First-principles data

1. La3Al4Ge2 (C2/m): DFT (r2SCAN) Drude plasma energy ħΩ_p 3.18 eV, root mean square (RMS) electron velocity on the Fermi surface 5.38 ×10⁵ m/s, interconnect figure of merit ρλ 27.2 ×10⁻¹⁶ Ω m², plasma frequency along the direction where it is lowest 2.56 eV, largest principal value of ω_p 3.46 eV, ρλ product along the best axis 23.0 ×10⁻¹⁶ Ω m²
2. Pt3CrO8 (P6_3mc): DFT (r2SCAN) Drude plasma energy ħΩ_p 0.38 eV, root mean square (RMS) electron velocity on the Fermi surface 0.81 ×10⁵ m/s, interconnect figure of merit ρλ 321 ×10⁻¹⁶ Ω m², plasma frequency along the direction where it is lowest 0.24 eV, largest principal value of ω_p 0.43 eV, ρλ product along the best axis 268 ×10⁻¹⁶ Ω m²
3. Hf2PdGa2 (P4/mbm): DFT (r2SCAN) Drude plasma energy ħΩ_p 2.75 eV, root mean square (RMS) electron velocity on the Fermi surface 3.84 ×10⁵ m/s, interconnect figure of merit ρλ 26.4 ×10⁻¹⁶ Ω m², plasma frequency along the direction where it is lowest 2.35 eV, largest principal value of ω_p 3.42 eV, ρλ product along the best axis 18.1 ×10⁻¹⁶ Ω m²
4. Ca4Pd2Al3 (C2/m): DFT (r2SCAN) Drude plasma energy ħΩ_p 3.62 eV, root mean square (RMS) electron velocity on the Fermi surface 4.83 ×10⁵ m/s, interconnect figure of merit ρλ 20.3 ×10⁻¹⁶ Ω m², plasma frequency along the direction where it is lowest 2.93 eV, largest principal value of ω_p 4.31 eV, ρλ product along the best axis 15.5 ×10⁻¹⁶ Ω m²
5. YIrAl4 (Cmcm): DFT (r2SCAN) Drude plasma energy ħΩ_p 4.52 eV, root mean square (RMS) electron velocity on the Fermi surface 7.16 ×10⁵ m/s, interconnect figure of merit ρλ 18.0 ×10⁻¹⁶ Ω m², plasma frequency along the direction where it is lowest 2.71 eV, largest principal value of ω_p 5.60 eV, ρλ product along the best axis 11.5 ×10⁻¹⁶ Ω m²
6. Mg2MnPd6 (P42/mnm): DFT (r2SCAN) Drude plasma energy ħΩ_p 4.79 eV, root mean square (RMS) electron velocity on the Fermi surface 6.17 ×10⁵ m/s, interconnect figure of merit ρλ 14.5 ×10⁻¹⁶ Ω m², plasma frequency along the direction where it is lowest 3.94 eV, largest principal value of ω_p 5.16 eV, ρλ product along the best axis 13.1 ×10⁻¹⁶ Ω m²
7. SrCo2Ga (P63/mmc): DFT (r2SCAN) Drude plasma energy ħΩ_p 4.38 eV, root mean square (RMS) electron velocity on the Fermi surface 6.66 ×10⁵ m/s, interconnect figure of merit ρλ 19.0 ×10⁻¹⁶ Ω m², plasma frequency along the direction where it is lowest 0.76 eV, largest principal value of ω_p 5.34 eV, ρλ product along the best axis 12.9 ×10⁻¹⁶ Ω m²
8. LaTe3 (Cmcm): r2SCAN+rVV10 Drude plasma energy ħΩ_p 5.77 eV, root mean square (RMS) electron velocity on the Fermi surface 14.5 ×10⁵ m/s, interconnect figure of merit ρλ 21.6 ×10⁻¹⁶ Ω m², plasma frequency along the direction where it is lowest 0.57 eV, largest principal value of ω_p 7.12 eV, ρλ product along the best axis 14.2 ×10⁻¹⁶ Ω m²
9. Ag2InSe3 (Fdd2): r2SCAN+rVV10 Drude plasma energy ħΩ_p 2.02 eV, root mean square (RMS) electron velocity on the Fermi surface 3.01 ×10⁵ m/s, interconnect figure of merit ρλ 38.7 ×10⁻¹⁶ Ω m², plasma frequency along the direction where it is lowest 1.81 eV, largest principal value of ω_p 2.14 eV, ρλ product along the best axis 33.3 ×10⁻¹⁶ Ω m²
10. Sc4Rh2PdAu (R-3m): DFT (r2SCAN) Drude plasma energy ħΩ_p 5.77 eV, root mean square (RMS) electron velocity on the Fermi surface 6.30 ×10⁵ m/s, interconnect figure of merit ρλ 9.56 ×10⁻¹⁶ Ω m², plasma frequency along the direction where it is lowest 5.75 eV, largest principal value of ω_p 5.79 eV, ρλ product along the best axis 9.51 ×10⁻¹⁶ Ω m²
11. La6RuRh2Pd (R3): DFT (r2SCAN) Drude plasma energy ħΩ_p 2.31 eV, root mean square (RMS) electron velocity on the Fermi surface 3.38 ×10⁵ m/s, interconnect figure of merit ρλ 34.0 ×10⁻¹⁶ Ω m², plasma frequency along the direction where it is lowest 2.14 eV, largest principal value of ω_p 2.62 eV, ρλ product along the best axis 27.2 ×10⁻¹⁶ Ω m²
12. La5RuIr2 (Cm): DFT (r2SCAN) Drude plasma energy ħΩ_p 2.48 eV, root mean square (RMS) electron velocity on the Fermi surface 4.00 ×10⁵ m/s, interconnect figure of merit ρλ 33.6 ×10⁻¹⁶ Ω m², plasma frequency along the direction where it is lowest 2.09 eV, largest principal value of ω_p 2.71 eV, ρλ product along the best axis 29.2 ×10⁻¹⁶ Ω m²
13. MgPd6In (P-6m2): DFT (r2SCAN) Drude plasma energy ħΩ_p 4.06 eV, root mean square (RMS) electron velocity on the Fermi surface 3.24 ×10⁵ m/s, interconnect figure of merit ρλ 11.7 ×10⁻¹⁶ Ω m², plasma frequency along the direction where it is lowest 4.06 eV, largest principal value of ω_p 4.07 eV, ρλ product along the best axis 10.9 ×10⁻¹⁶ Ω m²
14. Ni2RhCu (P4/mmm): DFT (r2SCAN) Drude plasma energy ħΩ_p 6.23 eV, root mean square (RMS) electron velocity on the Fermi surface 5.38 ×10⁵ m/s, interconnect figure of merit ρλ 7.68 ×10⁻¹⁶ Ω m², plasma frequency along the direction where it is lowest 5.76 eV, largest principal value of ω_p 6.45 eV, ρλ product along the best axis 6.87 ×10⁻¹⁶ Ω m²
15. Y9Al3N2 (P-3m1): DFT (r2SCAN) Drude plasma energy ħΩ_p 2.31 eV, root mean square (RMS) electron velocity on the Fermi surface 2.57 ×10⁵ m/s, interconnect figure of merit ρλ 26.0 ×10⁻¹⁶ Ω m², plasma frequency along the direction where it is lowest 2.13 eV, largest principal value of ω_p 2.39 eV, ρλ product along the best axis 24.4 ×10⁻¹⁶ Ω m²
16. Ni8ZnSi2 (Immm): DFT (r2SCAN) Drude plasma energy ħΩ_p 3.53 eV, root mean square (RMS) electron velocity on the Fermi surface 3.19 ×10⁵ m/s, interconnect figure of merit ρλ 14.2 ×10⁻¹⁶ Ω m², plasma frequency along the direction where it is lowest 3.06 eV, largest principal value of ω_p 3.90 eV, ρλ product along the best axis 10.9 ×10⁻¹⁶ Ω m²